First-principles data

Calculations on CaAg2InS4 [I-42m] with DFT-r2SCAN (remark: metallic, and in good metals electrons carry most of the heat) yield a bulk-to-shear modulus ratio of 3.60, a speed of sound (longitudinal) of 4.07 km/s, a shear wave velocity of 1.83 km/s, an average sound velocity of 2.07 km/s, a Debye temperature TD of 219 K and a glass limit of κ_lat of 0.55 W/(m K). Calculations on C10H4Br4N2 [P-1, No. 2] with r2SCAN+rVV10 yield a bulk-to-shear modulus ratio of 1.93, a speed of sound (longitudinal) of 2.58 km/s, a shear wave velocity of 1.43 km/s, an average sound velocity of 1.59 km/s, a Debye temperature TD of 191 K and a glass limit of κ_lat of 0.49 W/(m K). Calculations on ScPd5Ge [P4/mmm, No. 123] with DFT-r2SCAN (remark: metallic, and in good metals electrons carry most of the heat) yield a bulk-to-shear modulus ratio of 2.46, a speed of sound (longitudinal) of 5.06 km/s, a shear wave velocity of 2.60 km/s, an average sound velocity of 2.91 km/s, a Debye temperature TD of 345 K and a glass limit of κ_lat of 0.90 W/(m K). With r2SCAN+rVV10, we obtain for C20H10N4O2 [P-1, No. 2] a bulk-to-shear modulus ratio of 2.37, a speed of sound (longitudinal) of 4.19 km/s, a shear wave velocity of 2.18 km/s, an average sound velocity of 2.44 km/s, a Debye temperature TD of 340 K and a glass limit of κ_lat of 1.0 W/(m K).